Simulation summary

With DFT (r2SCAN), we obtain for PdPtSi (palladium platinum silicide) (P63mc, hexagonal) a computed band gap of 0.00 eV.
With DFT (PBEsol), we obtain for intermetallic VRu3 (Pm-3m, cubic) a ν_VRH of 0.287, a longitudinal wave velocity of the polycrystalline aggregate of 6.780 km/s, a transverse wave speed c_T in a polycrystalline solid of 3.707 km/s and a Θ_D (elastic) of 519.9 K.
Calculations on Pd4Si (palladium silicide) (Cmmm, orthorhombic) with LAK (remark: doubtful: it includes the strain energy of another functional's geometry) yield a formation enthalpy of -0.40 eV per atom.
Calculations on intermetallic Sr4Pt2AuZn (P-6m2, hexagonal) with PET-OMat-S (machine-learned potential) yield a formation enthalpy of -0.61 eV per atom.
With optB88-vdW, we obtain for NbRuCoAl (F-43m) a computed band gap of 0.00 eV.
With hybrid DFT (HSE06), we obtain for Lu2TaNbO8 (lutetium tantalum niobium oxide) (P-1, triclinic) (2/2 superlattice) a volume of 11.9 A^3/atom.
With PET-OMat-S (machine-learned potential), we obtain for Nb4P2BN (P-6m2) (2 + 2 superlattice) an incompressibility of 201 GPa.
Calculations on Pb3SeSI2 (Cm) (1 + 1 superlattice) with DFT (r2SCAN) yield an orientationally averaged effective hole mass (harmonic average) of 0.460 mₑ.
Calculations on Ba3Ca3S5 (C2/m) (2 + 2 superlattice) with DFT (r2SCAN) yield a volume of 30.4 A^3/atom.
Calculations on TiNb (Pmmn) with DFT (r2SCAN) yield a volume of 17.6 A^3/atom.
With DFT (r2SCAN), we obtain for a 2D sheet of CaMgSbI a computed band gap of 1.89 eV.
With hybrid DFT (HSE06), we obtain for intermetallic CaCdGa3 (I-4m2, tetragonal) a computed band gap of 0.00 eV.
Calculations on Yb2PdPtSb2 (ytterbium palladium platinum antimonide) (Pmn21, orthorhombic) (2/2 superlattice) with DFT (r2SCAN) yield a mass per unit volume of 10.43 g/cm³, a mean nearest-neighbour distance of 2.837 Å, a unit cell dimension a of 4.646 Å, a lattice parameter b of 9.292 Å, a c of 6.575 Å and a mean nearest-neighbour (NN) distance of platinum for a coordination number of 8 of 2.845 Å.
With hybrid DFT (HSE06), we obtain for SrCu3Si (strontium copper silicide) (P4/nmm, tetragonal) a N(E) within ~0.4 eV of E_F of 0.385 states/eV per atom.
Calculations on MnNi4Cu3 (P4/mmm) with DFT (r2SCAN) yield a computed band gap of 0.00 eV.
Calculations on intermetallic Ta8CuAuGa2 (P4212, tetragonal) (2/2 superlattice) with DFT (r2SCAN) yield a N(E) within ~0.4 eV of E_F of 0.620 states/eV per atom.